Calculated properties

rev-vdW-DF2 gives CF₃CO* on Ru(0001) a shortest interfacial O–Ru bond, adsorbate O to surface Ru of 2.04 Å, a shortest interfacial C–Ru bond, adsorbate C to surface Ru of 2.11 Å, a d(O–C) in the adsorbate of 1.33 Å, a d_C–C of the adsorbed species of 1.53 Å and a maximum C-F bond length within the adsorbate of 1.38 Å.